HCHO on partially silylated alpha-cristobalite SiO<sub>2</sub>(101) with 2.4 OSiMe3 and 2.4 OH per nm², intact molecule, surface coverage 0.61 nm^-2; rev-vdW-DF2//r2SCAN+rVV10 (remark: not checked against measurements; distant slab atoms move, so it may depend on the cell's size; one of several forms of this termination; at best metastable, as a reacted form is lower in r2SCAN+rVV10); E<sub>ads</sub> (negative for stable adsorption): -0.54 eV
InGaZnO<sub>4</sub> in the amorphous phase, O atom (bonded to 1 In, 1 Ga and 2 Zn; 3.06 Å from the defect) at an O vacancy holding two H (charge +2; as one H on metal and a hydroxyl; the missing O was bonded to 1 In, 1 Ga and 1 Zn; nearest metals Ga at 1.8 Å, In at 2.4 Å, Zn at 2.5 Å, Zn at 3.0 Å and Ga at 3.6 Å); r²SCAN (remark: such values missed their lab check; a learned potential made the glass); ¹⁷O C_Q: -3.55 MHz; asymmetry η<sub>Q</sub> of the quadrupole coupling tensor: 0.43
gas-phase reaction GeCl2(OMe2) → GeCl2 + Me2O; CCSD(T)//PBE0-D3(BJ) (remark: not checked against measurements); bond strength as the dissociation enthalpy at T = 298 K: 64.3 kJ mol⁻¹
gaseous CoMe(CO)⁺, cation of: carbonyl(methyl)cobalt; ωB97M-V//ωB97X-D3(BJ); ground-state 2S + 1 value: 4
gaseous SeF, name: selenium monofluoride; ωB97M-V//ωB97X-D3(BJ); Se 4p contribution to the orbital occupied by the extra electron at the optimized anion geometry: 92 %; F 2p contribution to the orbital occupied by the extra electron at the optimized anion geometry: 6 %; root-mean-square (RMS) radius of the orbital occupied by the extra electron in the geometry-optimized anion: 1.5 Å
an N vacancy near the interface of Si3N4 on Si(001), 0.3 Å into the amorphous Si3N4 from interface 1, at a site bonded to 3 Si; TASK (remark: one site in one model; one charge is only metastable; a nearby site is lower; a lower state of another sort isn't counted; the carrier is trapped on other atoms nearby; the defect moves or rebonds away from this site; not converged with the cell's size; the same calculation in HSE06 missed its lab check); E(+1/0) − E<sub>V</sub>, with E<sub>V</sub> of Si: -0.28 eV
amorphous In-Ga-Zn oxide (In:Ga:Zn = 1:3:2), O atom (bonded to 2 Ga and 2 Zn; 3.30 Å from the defect) at an O vacancy holding two H (charge 0; as two H on metals; the missing O was bonded to 2 In and 1 Ga; nearest metals In at 1.8 Å, Ga at 1.8 Å, In at 2.3 Å, Ga at 3.1 Å and Ga at 3.2 Å); r²SCAN (remark: not checked against measurements; a learned potential made the glass; with the core hole its sign may differ); O 1s binding energy shift in the initial-state approximation, relative to the O mean in the pristine film: 0.63 eV; initial-state oxygen 1s core-electron binding energy minus that of the same atom without the defect: -0.06 eV
gas-phase reaction Zr(N(CH3)2)4 → Zr(N(CH3)2)3(CH3N) + CH3; PBE0-D3(BJ) (remark: not checked against measurements); reaction enthalpy Δ<sub>r</sub>H at T = 298 K: 334.6 kJ mol⁻¹; entropy of reaction at 298 K and 1 bar: 172 J/(mol K)